First-principles data

compound; space group; theory; hole conductivity effective mass (directional harmonic mean) [m0]
rhombohedral AgNO3 (silver nitrate); R-3c; LDA; 2.258